First-principles data

1. Na5Bi4 [Immm]: r2SCAN+rVV10 net magnetic moment μ 0.00 Bohr magnetons per atom
2. Hf2N2Te [P-3m1]: DFT-r2SCAN net magnetic moment μ 0.00 Bohr magnetons per atom
3. Na2SnF6 [Fddd]: r2SCAN+rVV10 net magnetic moment μ 0.00 Bohr magnetons per atom
4. Na2PtH3 [P42/mmc]: DFT-PBEsol net magnetic moment μ 0.00 Bohr magnetons per atom
5. NaAsH2 [C2]: r2SCAN+rVV10 net magnetic moment μ 0.00 Bohr magnetons per atom
6. Na2LiGa3Te6 [I4/mcm]: r2SCAN+rVV10 net magnetic moment μ 0.00 Bohr magnetons per atom
7. K2Hg5Se6 [P-4m2]: DFT-r2SCAN net magnetic moment μ 0.00 Bohr magnetons per atom
8. Li2BeSe2 [P-4m2]: r2SCAN+rVV10 net magnetic moment μ 0.00 Bohr magnetons per atom
9. LiNiIn2 [Fm-3m]: DFT-r2SCAN net magnetic moment μ 0.00 Bohr magnetons per atom
10. TlAu(CN)4 [C2/m]: DFT-r2SCAN net magnetic moment μ 0.00 Bohr magnetons per atom
11. K2Sc2As2O7 [P-3m1]: r2SCAN+rVV10 net magnetic moment μ 0.00 Bohr magnetons per atom
12. Ba4PtSe3 [R-3m]: r2SCAN+rVV10 net magnetic moment μ 0.00 Bohr magnetons per atom
13. NaGe6As6 [C2/m]: DFT-r2SCAN net magnetic moment μ 0.00 Bohr magnetons per atom
14. KLuSe2 [R-3m]: DFT-r2SCAN net magnetic moment μ 0.00 Bohr magnetons per atom
15. CoCu2AgAu7O2 [P3m1]: r2SCAN+rVV10 net magnetic moment μ 0.00 Bohr magnetons per atom
16. WOBr3 [P-1]: r2SCAN+rVV10 net magnetic moment μ 0.00 Bohr magnetons per atom
17. Ba2CaLaSb3 [P3c1]: r2SCAN+rVV10 net magnetic moment μ 0.00 Bohr magnetons per atom
18. NaHo3Ni4B16 [I-4m2]: DFT-PBEsol (remark: 4f moments left out) net magnetic moment μ 0.00 Bohr magnetons per atom
19. TlIn3I2Br2 [P2_1/m]: r2SCAN+rVV10 net magnetic moment μ 0.00 Bohr magnetons per atom
20. TaIrGe [Pnma]: DFT-r2SCAN net magnetic moment μ 0.00 Bohr magnetons per atom
21. LiBH4 [F-43m]: DFT-r2SCAN net magnetic moment μ 0.00 Bohr magnetons per atom
22. BaHg2Pb2 [I4/mmm]: DFT-r2SCAN net magnetic moment μ 0.00 Bohr magnetons per atom
23. HfTiCl4 [Pmmn]: r2SCAN+D4 net magnetic moment μ 0.00 Bohr magnetons per atom
24. LiSbS2 [P21/m]: r2SCAN+rVV10 net magnetic moment μ 0.00 Bohr magnetons per atom